Calculated properties

At the rev-vdW-DF2 level, HCO adsorbed on Al/Sc-terminated Al3Sc(111) (remark: this method missed its lab check) shows a formation energy (against CH4(g), H2O(g) and H2(g)) of 0.96 eV.

At the r2SCAN+rVV10 level, benzene adsorbed on α-cristobalite SiO2(101) with 2.4 OSiMe3 and 2.4 OH per nm² (coverage 0.61 per nm², intact) (remark: one of several forms of this termination) shows a deformation energy of the surface of 0.03 eV, a deformation energy of the adsorbate of 0.00 eV, an interaction energy of the deformed adsorbate and surface of -0.52 eV and a nonlocal dispersion term of the adsorption energy of -0.34 eV.

According to optB86b-vdW, a 5-layer stack of MoSe2 in AbA BcB CaC AbA BcB stacking (sites lettered from the bottom, anions in capitals) (remark: not checked against measurements) has a lattice constant (fixed at the lone layer's) of 3.291 Å, an interlayer binding energy (per interface) of 24.98 meV/Å², an electrostatic potential step (vacuum above minus below) of -209.9 mV and an out-of-plane 2D polarization (positive upward) of -1.858 pC/m.

At the ωB97M-V//ωB97X-D3(BJ) level, gaseous SbEt2 (name: diethylantimony) shows a Sb 5p share of the extra electron's orbital in the relaxed anion of 94 % and a root-mean-square radius of the extra electron's orbital in the relaxed anion of 2.0 Å.

According to r2SCAN on r2SCAN+rVV10 geometries, the reaction Si-Si + H2 → Si-H + H-Si of one molecule with one Si-Si bond in hydrogenated amorphous silicon, with 10% H (modelled as H12Si108) (at one 2.43 Å bond picked for a low product, with the attacked Si bonded to 4 Si, and the leaving Si to 4 Si at angles of 62°, 91° and 119° to the bond) (remark: barely checked against measurements; a learned potential made the glass; probably about 0.2 eV too low, to judge by coupled cluster on molecules; the highest of 2 saddles; a higher saddle may lie on the way) has an activation barrier (from the molecule's lowest state beside the bond) of 1.15 eV.

According to r2SCAN+SOC + Boltzmann transport with a constant mean free path, Ba3Cd2Sb4 (space group C2/m) (r2SCAN-relaxed structure, b < c < a) (remark: the same calculation in r2SCAN missed its lab check; without dispersion, so weakly bound layers or chains may lie too far apart; its Fermi surface is small, so slight doping could change this greatly; so anisotropic that a polycrystal's value can lie far from the mean) has an apparent carrier density from the size of the mean Hall coefficient at 295 K of 0.0446 ×10²² cm⁻³ and a Hall mobility at 295 K per nm of mean free path of 6.41 cm²/(V s).

At the rev-vdW-DF2 level, an ordered monolayer of the alkyne C10H18 (Si-H* + R-C≡CH → Si-CH=CHR*, R = octyl) on (100)-oriented silicon (2x1 reconstruction, each dimer atom passivated by one hydrogen atom) (3.38 molecules/nm², 2 per cell) (remark: this kind of calculation missed its lab check; such changes were mostly too negative) shows a change in work function on coating (the step in the vacuum level, with no band bending) of -0.91 eV.

At the r2SCAN level, a Ti–O defect pair (Ti_Hf–O_i) in monoclinic hafnium oxide (lowest-energy configuration for each charge state) (remark: not checked against measurements) shows a lowest principal value of the elastic dipole (positive if it expands the crystal) (charge -2, Fermi level at the valence band top) of -8.3 eV, a middle principal value of the elastic dipole (positive if it expands the crystal) (charge -2, Fermi level at the valence band top) of -5.6 eV and a highest principal value of the elastic dipole (positive if it expands the crystal) (charge -2, Fermi level at the valence band top) of 4.8 eV.

According to detailed balance with unit sticking on r2SCAN+rVV10//rev-vdW-DF2, SiF2I2 adsorbed on Ni-terminated δ-Ni2Si(100) (axes b < a < c) (remark: the same calculation in rev-vdW-DF2 missed its lab check on binding energies) has a log10 of the desorption rate constant in s⁻¹ (200 °C) of 0.5, a log10 of the desorption rate constant in s⁻¹ (300 °C) of 3.4 and a log10 of the desorption rate constant in s⁻¹ (400 °C) of 5.3.

According to r2SCAN, an In atom (bonded to 6 O; 3.04 Å from the defect) at interstitial H (charge -1; as a hydroxyl; nearest metals Ga at 2.3 Å, Ga at 2.6 Å, In at 2.9 Å, Ga at 2.9 Å and Zn at 3.0 Å) in amorphous InGaZnO4 (cooled at 270 K/ps) (remark: not checked against measurements; a learned potential made the glass; metals trap two of the electrons, and in HSE06 such forms are almost never as stable as charge +1; includes a lasting rearrangement of the glass; without the cell's charged background, about 0.2 eV higher per unit of positive charge; with the core hole its sign may differ) has an initial-state In 1s binding-energy shift (relative to its element's mean in the defect-free film) of -0.23 eV and an initial-state In 1s binding-energy shift (relative to the same atom without the defect) of 0.22 eV.

At the r2SCAN level, C on O's site next to F on O's site in bixbyite In2O3 (space group Ia-3) (in its lowest form at each charge) (remark: the pair may not be bound; not checked against measurements) shows a lowest principal value of the elastic dipole (positive if it expands the crystal) (charge +3, Fermi level at the valence band top) of 9.3 eV, a middle principal value of the elastic dipole (positive if it expands the crystal) (charge +3, Fermi level at the valence band top) of 19.2 eV and a highest principal value of the elastic dipole (positive if it expands the crystal) (charge +3, Fermi level at the valence band top) of 21.9 eV.

According to LC-ωPBE-D3(BJ)/SMD//B3LYP-D4, the aqueous Si(CH3)(OH)2-NHSiH3 + OH⁻ reaction (Si–N cleavage, SiCN cluster model) (3 additional explicit water molecules, 1 M etchant, associative mechanism) (remark: this method missed its lab check; the change with temperature is unreliable; ωB97M-V's Si-N barriers are far below those from measured etch rates) has a log10 of the Eyring rate per bond in s⁻¹ (80 °C, 1 mol/L of etchant) of 0.3.

According to PBE0-D3(BJ)//ωB97X-D3(BJ), the gas-phase dissociative ionization e⁻ + Ru(EtCp) → Ru + EtCp⁺ + 2 e⁻ (remark: not checked against measurements; an atom's spin-orbit lowering may be too small; a ground state's spin is unsure) has a thermochemical threshold energy at 0 K of 10.86 eV.

At the r2SCAN ΔSCF on HSE06 geometries level, an O atom (bonded to 1 Ga at 1.83 Å and 2 In at 2.02 to 2.21 Å; 2.8 Å from the defect's centre; 5.1 Å into the amorphous InGaZnO4 from the interface) at an O vacancy (charge +2; 5.2 Å into the amorphous InGaZnO4 from the interface) in a stack of a-HfO2/a-InGaZnO4 stack (remark: atoms' shifts narrowly missed their lab check; one small model of the interface; includes a wider rearrangement of the stack; atoms move off their sites) shows a core-level O 1s binding-energy shift (relative to the mean line inside the amorphous InGaZnO4 without the defect) of 0.15 eV.

At the transition-state theory on HSE06-D3(BJ)//r2SCAN+rVV10 with a CCSD(T) cluster correction level, the etch step (*Ge)2(*GeH)GeH + HF(g) + NH3(g) → (*Ge)2(*GeH)GeF + H2(g) + NH3(g) (HF replacing H, with NH3 as the proton's relay) on (100) germanium with a 2×1 dimer reconstruction and every dimer atom singly H-terminated (1.28 nm² surface cell) (remark: r2SCAN+rVV10 missed its lab check on barriers) shows a log10 of the rate constant of crossing the barrier in s⁻¹ (from the adsorbed state, 25 °C) of -12.6, a log10 of the rate constant of crossing the barrier in s⁻¹ (from the adsorbed state, 250 °C) of -1.7 and a log10 of the rate constant of crossing the barrier in s⁻¹ (from the adsorbed state, 600 °C) of 4.2.

At the optB88-vdW//rev-vdW-DF2 level, Rh(CH3C(O)CHC(CH2)O)(acac) adsorbed on Rh(111) (acac: acetylacetonate) (remark: the same calculation in rev-vdW-DF2 missed its lab check) shows a formation energy (against Rh(s), CH4(g), H2O(g) and H2(g)) of 8.58 eV.

According to rev-vdW-DF2, a 4-layer stack of BN in Ab Ca Bc Cb stacking (stacking written from the bottom layer up, anion sites capitalized) (remark: not checked against measurements) has a valence band maximum relative to the vacuum above of -6.040 eV and a conduction band minimum relative to the vacuum above of -1.863 eV.

According to RPBE + Boltzmann transport, hcp Re (space group P63/mmc) (remark: the phonons aren't converged; the lattice has imaginary phonons at 295 K in one or more functionals) has a phonon-limited resistivity at 373 K (along a) of 21.5 μΩ cm, a phonon-limited resistivity at 373 K (along c) of 15.0 μΩ cm and a phonon-limited resistivity at 373 K (averaged over directions) of 18.8 μΩ cm.

According to r2SCAN, an O atom (bonded to 2 In and 1 Zn; 3.09 Å from the defect) at interstitial H (charge +1; as a hydroxyl; nearest metals In at 2.4 Å, In at 2.7 Å, In at 2.8 Å, In at 2.9 Å and In at 3.3 Å) in amorphous oxide of In and Zn in the atomic ratio 2:1 (remark: not checked against measurements; a learned potential made the glass; without the cell's charged background, about 0.2 eV higher per unit of positive charge; with the core hole its sign may differ) has an initial-state O 1s binding-energy shift (relative to its element's mean in the defect-free film) of -0.64 eV and an initial-state O 1s binding-energy shift (relative to the same atom without the defect) of 0.07 eV.

At the scalar-relativistic PBE0 level, a pair of neutral As and Ag atoms in vacuum (spin-polarized (unrestricted), lowest state found) (remark: the basis may hold a barely bound electron too tightly; unlike r2SCAN's) shows a net number of unpaired spins (0.35 Å apart) of 2.

At the r2SCAN-D4//ωB97X-D3(BJ) level, the gas-phase dissociative ionization e⁻ + HfCl4(NHMe2) → HfCl4 + HNMe2⁺ + 2 e⁻ (remark: not checked against measurements) shows a thermochemical threshold energy at 0 K of 9.01 eV.

According to harmonic transition-state theory on optB88-vdW//rev-vdW-DF2, I loss from SiFI2* to give SiFI* and I* on the Si-terminated (10-11) facet of hexagonal-phase MoSi2 (remark: the same calculation in rev-vdW-DF2 missed its lab check on barriers; the surface itself rearranges) has a log10 of the backward rate constant in s⁻¹ (300 °C, per site at unit coverages) of 4.7.

At the PBEsol level, Mg substituting for Al in amorphous Al2O3 sandwiched between Ru(0001) electrodes (N = 10.5×10¹³ cm⁻², 2.4 Å from the electrode's outermost plane at interface 1, site with 3 O and 2 Ru bonds) (remark: one site in one model; only its sign was checked against measurements) shows a shift of the electron barrier (positive if the effective work function rises) of 0.25 eV.

At the harmonic transition-state theory on r2SCAN+rVV10//rev-vdW-DF2 level, the reaction Co(CH3NC(CH3)NCH2)* → Co* + CH3NC(CH3)NCH2* on Co/Si-terminated CoSi(100) precovered with 6.8 SiCl per nm² (surface cell area 1.17 nm²) (remark: the same calculation in rev-vdW-DF2 missed its lab check on clean surfaces' barriers; the layer rearranges into a higher form than its reference, and a lower one may exist; an adsorbed state may be short-lived; the layer has a lower arrangement that the search missed; the saddle has no imaginary mode on a rigid slab; the energy of spin polarization is rev-vdW-DF2's; the layer rearranges into a lower form than its reference; the slab's lower magnetic state isn't used) shows a log10 of the backward rate constant in s⁻¹ (300 °C, per site at unit coverages) of 7.4.

At the HSE06 on r2SCAN geometries level, the coherent twin boundary on (111) in SiC (space group F-43m) (a rotation twin, repeated every 35 Å) (remark: not checked against measurements; a shift away from the gap comes only from the repetition; not converged with the faults' spacing) shows a calculated band gap narrowing of -0.050 eV, a valence band edge relative to the perfect crystal's of 0.019 eV and a conduction band edge relative to the perfect crystal's of 0.069 eV.

According to ωB97X-D3(BJ), gaseous Ge(OH)(OiPr)⁻ (doublet, anion of: hydroxo(isopropoxo)germanium) has a Hirshfeld charge on the Ge atom of -0.23 e, a Hirshfeld charge on the hydroxo ligand of -0.33 e, a Hirshfeld charge on the isopropoxo ligand of -0.44 e, a Hirshfeld spin population on the Ge atom of 0.82, a Hirshfeld spin population on the hydroxo ligand of 0.07 and a Hirshfeld spin population on the isopropoxo ligand of 0.11.

At the r2SCAN+rVV10 level, the reaction N-H* + SiMe3(NMe2) → N-SiMe3* + HNMe2 (SiMe3(NMe2) = (dimethylamino)trimethylsilane) on (0001)-oriented β-Si3N4 surface exposing 6.0 Si-H sites/nm² and 6.0 NH sites/nm² (1.50 nm² supercell) shows a length of the new Si-N bond in the product of 1.79 Å.

At the scalar-relativistic Hartree-Fock level, a pair of neutral Pd and Hg atoms in vacuum (spin-polarized (unrestricted), lowest state found) (remark: unlike r2SCAN's) shows a net number of unpaired spins (0.5 Å apart) of 2, a net number of unpaired spins (1.2 Å apart) of 4, a net number of unpaired spins (1.3 Å apart) of 2 and a net number of unpaired spins (1.4 Å apart) of 2.

At the harmonic transition-state theory on RPBE//rev-vdW-DF2 level, the reaction Al(CH3)3Cl* → Al(CH3)2Cl* + CH3* on Al-terminated Al3Ti(110) shows a log10 of the forward rate constant in s⁻¹ (200 °C) of 6.8, a log10 of the forward rate constant in s⁻¹ (300 °C) of 7.7 and a log10 of the forward rate constant in s⁻¹ (400 °C) of 8.3.

At the HSE06 level, interstitial H in alpha-quartz GeO2 (space group P3121) (charge 0, spin 1/2, about C1 symmetry, nucleus: O with 1 H at 0.98 Å and 1 Ge at 1.78 Å, 2.24 Å from the atom with the most spin) (remark: this charge is never the stable one) shows a net p spin on the atom (in its PAW sphere) of 0.061 electrons.

According to r2SCAN+rVV10, the added Cu atom (originally bonded to 3 Cu) carrying 2 Cl on Cu(111) carrying one adatom (1.37 nm² surface cell) has a Bader charge of the Cu atom of 0.55 e, a total Bader charge of the ligands of -1.08 e, an outward displacement of the Cu atom of 0.23 Å, a length of the Cu atom's shortest bond to the surface of 2.48 Å and a number of the Cu atom's remaining bonds to the surface of 2.

At the r2SCAN+rVV10 level, the reaction Ta-O + HF → Ta-F + H-O of one molecule with one Ta-O bond in Ta2O5 (amorphous) (for one 2.06 Å Ta–O bond chosen for its low-energy transition state, attacked Ta coordinated by 5 O, leaving O by 2 Ta, Ta–O–Ta angle 139°) (remark: a learned potential made the glass) shows a calculated gap of the cell at Γ (before the molecule comes) of 3.69 eV and a calculated gap of the cell at Γ (with the molecule beside it, before it reacts) of 3.69 eV.